DFT-PBE run on TaInS2 (#187), (11-20) slab, film 5.0 angstroms in thickness finished: mean NN distance = 2.543 angstrom, distance between the top and bottom atomic planes of the slab = 3.617 angstrom, minimum atomic pair distance r_min = 2.369 angstrom
SevenNet-0 (machine-learned potential) run on GaAl2N3 (#8), Ge_Ga (site 2 of 2), substitution level 1/6 finished: energy of substitution = 0.8 eV
PBE+D3 run on hexagonal gallium telluride (#194), atomically thin sheet, 2-layer finished: cleavage energy = 0.3 J/m^2
DFT-r2SCAN run on Na4Zn3HgAs4 (#121) finished: calculated density = 5.178 g/cm³, mean NN distance = 2.738 angstrom, lattice parameter a = 5.961 angstrom, cell parameter along the c axis = 14.23 angstrom, average bond length from Zn to its 4 closest atoms = 2.610 angstrom, average bond length from Hg to its 4 closest atoms = 2.743 angstrom
PBE+D3 run on InSb3Te6 (#8), atomically thin sheet, 2-layer finished: calculated direct gap Eg,dir = 0.510 eV
DFT-HSE06 run on SnPtS4, atomically thin sheet finished: calculated energy gap = 2.2 eV
optB88-vdW run on TiWSi4 (F222), (110) surface, 8.1 Å film finished: DOS within ~0.2 eV of EF = 0.500 states/eV per atom
DFT (LDA) run on 3R-MoSSe finished: volume = 18 A^3/atom
PBE0 run on In3AlGa2P6 (#157), In_P⁰ (next to 1 Al and 3 In), 36-atom supercell finished: calculated energy separation between the highest filled and lowest empty states = 1.192 eV, maximum atom-resolved spin moment = 0.334 Bohr magnetons
PBE+D3(BJ) run on rhombohedral molybdenum disulphide, atomically thin sheet, 4-layer finished: directional harmonic mean hole mass ⟨1/mh*⟩⁻¹ = 0.688 m_0
PBE+D3(BJ) run on Mo2S3Se (Cm), Ta substituting for Mo (site 4 of 4), 25% Ta finished: lattice parameter a = 24.94 angstrom, b lattice parameter = 3.220 angstrom, cell parameter along the c axis = 5.582 angstrom, doped-site bond distance d_avg, averaged over the 6 nearest neighbours = 2.477 angstrom, relative change in volume per atom = 1.747 %
DFT-PBE run on GaAlAsSb (#160), (11-20) slab, film 10.6 angstroms in thickness finished: calculated direct gap Eg,dir = 0.834 eV
DFT-PBE run on InAl2Sb3 (#156) finished: volume = 32 A^3/atom
DFT-PBEsol run on TaNbC2 (C2/m) finished: DOS within ~0.4 eV of EF = 0.330 states/eV per atom
RPBE run on zirconium diphosphide (#62) finished: DOS within ~0.4 eV of EF = 0.180 states/eV per atom
DFT (LDA) run on InGaNAs (P3m1), neutral Cu interstitial, 36-atom cell finished: DOS within ~0.4 eV of EF = 0.083 states/eV per atom